DFT results

crystal & symmetry & functional & energy measured from that of the Pm ordering with an unlike-pair fraction of 62% [meV atom⁻¹] \\
\hline
In₂Ga₂P₂SbAs & #1 & r2SCAN & 11.02 \\